{"compound": "pyrochlore Y2Nb2O7", "method": "DFT (r2SCAN)", "formation energy [eV per atom]": -3.30}